DFT results

Q: What does PET-OMAD-S (machine-learned potential) give for ordered ScTe0.5S0.5 in P4/mmm, No. 123 (on the lattice of Sc2TeSe)?
A: The C44 is 22.61 GPa, the Poisson's ratio (Voigt–Reuss–Hill average) is 0.268, the isotropic aggregate V_P is 5.041 km/s, the isotropic aggregate V_S is 2.839 km/s and the θ_D^el is 335.0 K.